First-principles data

formula & symmetry & method & result \\
\hline
AlRh4Mg3 & P4/mmm, tetragonal & DFT (r2SCAN) & bulk modulus B 145 GPa \\
Zn2Ti2C & R-3m, rhombohedral & DFT (r2SCAN) & N_3d(E_F) of Ti in states/(eV·Ti atom) 0.57; N_3d(E_F) of Zn in states/(eV·Zn atom) 0.005; N_2p(E_F) of C in states/(eV·C atom) 0.080 \\
CuAgZnGa & P4mm & DFT (r2SCAN) & calculated energy gap 0.0 eV \\
Nb3SnO6 & P6_3/mcm, hexagonal & DFT (r2SCAN) & unscreened Drude plasma energy 2.07 eV; smallest principal value of unscreened ħω_p 0.19 eV; lowest-energy plasmon 0.86 eV; extent of the optically clear region above the plasmon energy 1.06 eV; absorptance averaged over the solar spectrum in the opaque limit 74 %; visible light transmittance of a 10 nm film 66 % \\
SnIrU & P-62m, hexagonal & DFT (r2SCAN) & ρ 14.2 g/cm^3 \\
SnTeSe & Pmn2_1, orthorhombic & r²SCAN+rVV10 & E_F-referenced center of mass of the occupied Te 5p partial DOS -2.27 eV; number of electrons in occupied 4p states per Se atom 4.5; E_F-referenced center of mass of the occupied Se 4p partial DOS -2.42 eV \\
IrCo2Pa & P4/mmm, tetragonal & DFT (r2SCAN) & real part of the dielectric function at 633 nm 19; imaginary part of the dielectric constant at a wavelength of 633 nm 21 \\
SiH2S & Pmmn, orthorhombic & r²SCAN+rVV10 & average Bader volume per Si atom 6.1 Å^3; average Bader volume per H atom 11.6 Å^3; average Bader volume per S atom 34.5 Å^3 \\